Calculated properties

Calculations on a Mo atom (in C5MoO5; bonded to 5 C and O, and to 2 Co of the surface) of reacted Mo(CO)6 (split into C5MoO5 (on Co) and CO (on Co)) on pristine Co(0001) (adsorption density 1.19 nm⁻²) with PBEsol ΔSCF on r2SCAN+rVV10 geometries (remark: not checked against measurements; other products may be lower; less sure for a transition metal in a compound) yield a Mo 3d5/2 core-level shift vs. Mo bonded to 6 C in gaseous molybdenum hexacarbonyl (adsorbate-free surface work function added) of -1.95 eV.